GaN(0001) with 0.75 ML OH and 0.25 ML H₂O on the top-layer Ga atoms, band of the Ga-O stretch of OH bonded to Ga (mixed with the torsion of OH bonded to Ga; motion of the slab's own bonds; 10 modes per cell), 1.0 nm² supercell by rev-vdW-DF2 (remark: the slab has an unscreened polarization field) -> bond length averaged over the stretching bonds 1.864 Å
a-Al₂O₃ with 7.2 surface OH sites per nm², band of the O-H stretch of OH bonded to Al (3 modes per cell), 1.1 nm² supercell by DFT (PBEsol) (remark: one small patch, and a learned potential made the glass) -> bond length averaged over the stretching bonds 0.968 Å
β-Si3N4(0001) with 6.0 NH2 and 6.0 NH per nm², band of the Mo-N stretch of N bonded to Mo and Si (mixed with the twist of NH2 bonded to two Si; one mode per cell) at the reacting site after the step N-H* + MoCl5 → N-MoCl4* + HCl, 1.5 nm² cell by r2SCAN+rVV10 (remark: the product may have lower forms) -> bond length averaged over the stretching bonds 1.721 Å, Cartesian interatomic force constant along the bond 40.8 eV/Å², portion of the band attributable to the stated motion 34 %
hydroxylated (1̄11) face of monoclinic-phase HfO₂ with singly coordinated OH at 2.3 nm⁻² and bridging OH at 2.3 nm⁻², band of the W-O stretch of O bonded to W (mixed with the bend of OH bonded to two Hf; one mode per cell) at the reacting site after the step O-H* + WF6 → O-WF5* + HF, 1.3 nm² supercell by r2SCAN+rVV10 (remark: the product may have lower forms) -> bond length averaged over the stretching bonds 1.706 Å, Cartesian interatomic force constant along the bond 50.9 eV/Å², portion of the band attributable to the stated motion 73 %
(101)-oriented alpha-cristobalite SiO₂ with 4.9 Q3 Si-OH surface sites per nm², band of the Hf-N stretch of NH bonded to Hf and N (mixed with the skeletal bend at NH bonded to Hf and N; one mode per cell) at the reacting site after the step O-HfCl3* + N2H4 → O-HfCl2(NHNH2)* + HCl (earlier: HfCl4 binds at O-H and loses Cl as HCl), 1.6 nm² supercell by r2SCAN+rVV10 (remark: the product may have lower forms) -> bond length averaged over the stretching bonds 2.074 Å, Cartesian interatomic force constant along the bond 14.3 eV/Å², portion of the band attributable to the stated motion 55 %
otherwise H-covered Si(001)-2×1, band of the Si-Cl stretch of Cl bonded to Si (mixed with the motion of the slab's own bonds; one mode per cell) at the reacting site before the step Cl* + H* → HCl(g) (with one atom from each of two neighbouring top atoms that aren't dimerised (SiH-Cl and GeH-H); each site atom also has an outer H), 2.4 nm² cell by DFT (PBEsol) -> bond length averaged over the stretching bonds 2.079 Å
hydroxylated (111) surface of bixbyite In₂O₃ with a bridging OH density of 3.4 nm⁻², band of the Hf-O stretch of O bonded to Hf and three In (mixed with the skeletal bend at In bonded to six O; one mode per cell) at the reacting site after the step O-H* + HfCl4 → O-HfCl3* + HCl, 1.8 nm² supercell by r2SCAN+rVV10 (remark: the product may have lower forms) -> bond length averaged over the stretching bonds 1.939 Å, Cartesian interatomic force constant along the bond 19.2 eV/Å², portion of the band attributable to the stated motion 64 %
hydrogen-covered (100) face of Si₀.₅Ge₀.₅ (2×1 phase, one H bound to each dimer atom), band of the symmetric Mo-O stretch of O bonded to Mo (one mode per cell) at the reacting site after the step Si-H* + MoO2Cl2 → Si-MoO2Cl* + HCl, 1.2 nm² supercell by DFT (PBEsol) (remark: one random arrangement of the alloy; the product may have lower forms) -> bond length averaged over the stretching bonds 1.689 Å
AlN(10-10), with one NH2 on each top Al and one H on each top N, band of the Al-N stretch of NH bonded to Al and Hf (mixed with the motion of the slab's own bonds; one mode per cell) at the reacting site after the step N-H* + Hf(NEtMe)4 → N-Hf(NEtMe)3* + HNEtMe, 0.9 nm² cell by DFT (PBEsol) (remark: the product may have lower forms) -> bond length averaged over the stretching bonds 1.833 Å
bare Cu(111), band of the C-C stretch of CH3 bonded to C (mixed with the rock of CH3 bonded to C; skeletal bend at S bonded to C and two Cu; one mode per cell) at the reacting site after the step EtSH → SEt* + H* (EtSH dissociates at a bond to H), 0.9 nm² cell by rev-vdW-DF2 (remark: the product may have lower forms) -> bond length averaged over the stretching bonds 1.517 Å